Co3 Mo2 Ni1 Si6 in Pm was studied in SCAN+rVV10 (remark: doubtful: it includes the strain energy of another functional's geometry), where its ΔH_mix relative to MoNi2Si3 (R3m) and MoCo2Si3 (R3m) equals 10.80 meV atom⁻¹.